DFT results

According to r2SCAN+rVV10, LiSnBr3 (Cmc21) has a lattice parameter a of 4.315 angstrom, a cell parameter along the b axis of 21.89 angstrom, a lattice parameter c of 6.598 angstrom, a density ρ of 3.893 g cm⁻³, a ⟨d$_{NN}$⟩ of 2.555 angstrom and a mean interlayer d-spacing of 10.95 angstrom.

At the r2SCAN+rVV10 level, WMoTe$_4$ (P$\bar{6}$m2) shows a lattice parameter a of 3.546 angstrom and a lattice parameter c of 14.22 angstrom.

At the r2SCAN level, Ga$_5$Al$_3$As$_4$Sb$_4$ (Cm) shows a lattice parameter a of 27.40 angstrom, a cell parameter along the b axis of 4.184 angstrom, a lattice parameter c of 7.240 angstrom and an interaxial angle β in the conventional cell of 95.00 degrees.

At the PBEsol level, Mn$_2$CoB$_2$ (Cmmm) shows a lattice parameter a of 2.904 angstrom, a cell parameter along the b axis of 10.40 angstrom and a lattice parameter c of 2.850 angstrom.

At the r2SCAN level, Si substituting for Sb (site 3 of 3) in Ga6PAs2Sb3 (P1) (1 in 6) shows a lattice parameter a of 4.094 angstrom, a cell parameter along the b axis of 7.132 angstrom, a lattice parameter c of 10.92 angstrom, an avg. dopant–NN distance (4 neighbors) of 2.404 angstrom and a per-atom volume change ΔV/V$_0$ of -2.777 %.

At the r2SCAN level, the Se$_{Al}$ defect in B8 AlAs (1 in 18) shows a lattice parameter a of 3.760 angstrom, a lattice parameter c of 5.984 angstrom, an avg. dopant–NN distance (6 neighbors) of 2.701 angstrom and a per-atom volume change ΔV/V$_0$ of 1.292 %.

According to PBEsol, the Cd$_{Si}$ defect in SiN$_2$ (Pa$\bar{3}$) (6.25% Cd) has a lattice parameter a of 4.486 angstrom, an avg. dopant–NN distance (6 neighbors) of 2.104 angstrom and a per-atom volume change ΔV/V$_0$ of 3.032 %.

According to PBEsol, the Br$_{S}$ defect in FeRh$_2$S$_4$ (I4$_1$/amd) (1 in 16) (remark: doubtful) has a lattice parameter a of 6.771 angstrom, a lattice parameter c of 9.554 angstrom, an average distance from the dopant site to its nearest neighbor of 2.233 angstrom and a per-atom volume change ΔV/V$_0$ of 1.983 %.